DFT results

formula  space group  case  theory  result
Ir1 Ru8  I4/mmm  -  SevenNet-l3i5 (machine-learned potential)  frequency of the lowest Γ-point optical mode (negative values denote imaginary frequencies) 66.13 cm⁻¹
CaCdGa3  I-4m2  -  PBEsol  frequency of the lowest Γ-point optical mode (negative values denote imaginary frequencies) 55.97 cm⁻¹
Ge1 Mn1 Sc1  P4/nmm  -  HSE06  density of states within about 0.2 eV of the Fermi energy 0.350 states/eV per atom; spin polarization P close to the Fermi level -55.96 %; largest single-site spin moment (m_max) 3.842 μB
A15 V3Sn  Pm-3n  -  LDA  density of states within about 0.2 eV of the Fermi energy 1.664 states/eV per atom
Swarts reagent  Ama2  -  HSEsol  calculated minimum direct energy gap 6.013 eV; median energy of optical excitations 8.920 eV
Cr1 Te4 V2  Cm  -  BEEF-vdW  net spin moment 0.41 μ_B/atom
Cr3 S8 Ta1  R-3m  spins parallel  HSE06  largest single-site spin moment (m_max) 2.887 μB
Fe1 Mo4 W5  P4/mmm  -  r2SCAN  volume 15.4 Å3/atom